Simulation summary

Q: What does AM05 give for a neutral Co-site vacancy (V_{Co}) in TiCoSn [P6_3/mmc] (supercell size: 36 atoms)?
A: The density of electronic states g(E) within roughly 0.4 eV on either side of the Fermi level is 0.919 states/eV per atom.

Q: What does r2SCAN+SOC give for a substitutional Ca impurity at the Mg site (Ca_{Mg}) in MgTiZn6 [P4/mmm] (1 in every 4 substituted)?
A: The density of electronic states g(E) within roughly 0.4 eV on either side of the Fermi level is 0.560 states/eV per atom.

Task: estimate the optB88-vdW result for a neutral Rh-site vacancy (V_{Rh}) (13-fold site) in YHf2Rh3 [P4/mmm] (supercell size: 24 atoms).
Answer: density of electronic states g(E) within roughly 0.4 eV on either side of the Fermi level 0.741 states/eV per atom

Task: estimate the DFT-HSE06 result for a neutral Mg-site vacancy (V_{Mg}) (next to 4 Pd) in Mg4Pd2Sn5 [P2/m] (supercell size: 33 atoms).
Answer: density of electronic states g(E) within roughly 0.4 eV on either side of the Fermi level 0.326 states/eV per atom

Task: estimate the BEEF-vdW result for a neutral Ca interstitial (Ca_{i}) in CaZn4Si3 [P4/mmm] (supercell size: 32 atoms).
Answer: density of electronic states g(E) within roughly 0.4 eV on either side of the Fermi level 0.227 states/eV per atom

Task: estimate the DFT-PBEsol result for Ti5V3Cr16 [P-43m].
Answer: density of electronic states g(E) within roughly 0.4 eV on either side of the Fermi level 0.779 states/eV per atom and energy relative to the composition-weighted average of TiCr2 and VCr2 in their Fd-3m forms -12.03 meV/atom

Q: What does DFT-PBEsol give for a substitutional P impurity at the Se site (P_{Se}) (4-fold site) in Bi5Se8 [F-43m] (3.12% P-doped) (remark: doubtful: the average over energy may be far from the value at the Fermi level itself, and can even change the other way)?
A: The density of electronic states g(E) within roughly 0.4 eV on either side of the Fermi level is 0.454 states/eV per atom.

Task: estimate the HSE12 result for a neutral Ti-site vacancy (V_{Ti}) in HfTiMoNi [P4mm] (supercell size: 32 atoms).
Answer: density of electronic states g(E) within roughly 0.4 eV on either side of the Fermi level 0.512 states/eV per atom

Q: What does AM05 give for neutral antisite Sc on the vanadium sublattice (Sc_{V}) in BaScV2O8 [P-3m1] (supercell size: 36 atoms) (remark: doubtful: the smearing may have much effect on the result)?
A: The density of electronic states g(E) within roughly 0.4 eV on either side of the Fermi level is 0.798 states/eV per atom.

Task: estimate the DFT-PBEsol result for Nb2WMoSi8 [Cmm2].
Answer: density of electronic states g(E) within roughly 0.4 eV on either side of the Fermi level 0.264 states/eV per atom

Task: estimate the HISS result for a neutral Zn-site vacancy (V_{Zn}) (site 2 of 2) in Ti12AgZn3 [P4/mmm] (supercell size: 32 atoms).
Answer: density of electronic states g(E) within roughly 0.4 eV on either side of the Fermi level 0.883 states/eV per atom

Q: What does DFT-HSE06 give for Ca substituting for Yb in YbOs2 [P63/mmc] (1 in 12)?
A: The density of electronic states g(E) within roughly 0.4 eV on either side of the Fermi level is 0.893 states/eV per atom.

Q: What does DFT-PBEsol give for a neutral Mg-site vacancy (V_{Mg}) (next to 1 In and 11 Mg) in Mg8In [I4/mmm] (supercell size: 27 atoms)?
A: The density of electronic states g(E) within roughly 0.4 eV on either side of the Fermi level is 0.433 states/eV per atom.

Q: What does vdW-DF3-opt2 give for a substitutional Ta impurity at the Nb site (Ta_{Nb}) (site 1 of 2) in Nb2WMo4 [R3m] (1 in every 8 substituted)?
A: The density of electronic states g(E) within roughly 0.4 eV on either side of the Fermi level is 0.524 states/eV per atom.

Task: estimate the DFT-r2SCAN result for neutral antisite Zr on the Mg sublattice (Zr_{Mg}) (site 1 of 5) in CaMg14Zr [P4/mmm] (supercell size: 32 atoms).
Answer: density of electronic states g(E) within roughly 0.4 eV on either side of the Fermi level 0.582 states/eV per atom

Task: estimate the DFT-PBEsol result for TiRh3 [P6_3/mmc].
Answer: density of electronic states g(E) within roughly 0.4 eV on either side of the Fermi level 0.872 states/eV per atom

Task: estimate the HISS result for a neutral Zn-site vacancy (V_{Zn}) (next to 5 Ag, 2 La and 5 Zn) in LaAg5Zn7 [C2] (supercell size: 26 atoms).
Answer: density of electronic states g(E) within roughly 0.4 eV on either side of the Fermi level 0.353 states/eV per atom

Q: What does optB88-vdW give for Ca2CuN2 [I4/mmm]?
A: The density of electronic states g(E) within roughly 0.4 eV on either side of the Fermi level is 0.612 states/eV per atom.

Q: What does HISS give for a neutral H interstitial (H_{i}) in La2Zn3MnGe4 [P-4m2] (supercell size: 30 atoms)?
A: The density of electronic states g(E) within roughly 0.4 eV on either side of the Fermi level is 0.251 states/eV per atom, the spin polarization P close to the Fermi level is -29.75 %, the total magnetization of the cell is 11.68 Bohr magnetons and the largest local spin magnetic moment μ_spin is 4.243 Bohr magnetons.

Q: What does AM05 give for neutral antisite C on the Ni sublattice (C_{Ni}) in Y2NiCuC [P4/mmm] (supercell size: 30 atoms)?
A: The density of electronic states g(E) within roughly 0.4 eV on either side of the Fermi level is 0.658 states/eV per atom.

Task: estimate the DFT-HSE06 result for Ta3Nb5 [P4/mmm].
Answer: density of electronic states g(E) within roughly 0.4 eV on either side of the Fermi level 1.177 states/eV per atom

Task: estimate the DFT-r2SCAN result for Mg substituting for Ti in TiCoSi [P-62m] (16.7% Mg).
Answer: density of electronic states g(E) within roughly 0.4 eV on either side of the Fermi level 0.603 states/eV per atom

Task: estimate the DFT-HSE06 result for Sc3CoAu2 [P4/mmm].
Answer: density of electronic states g(E) within roughly 0.4 eV on either side of the Fermi level 0.495 states/eV per atom, spin polarization P close to the Fermi level 3.61 % and largest local spin magnetic moment μ_spin 1.755 Bohr magnetons

Task: estimate the DFT-r2SCAN result for a substitutional K impurity at the La site (K_{La}) in LaIr3Pt2 [P6/mmm] (1 in every 6 substituted).
Answer: density of electronic states g(E) within roughly 0.4 eV on either side of the Fermi level 0.815 states/eV per atom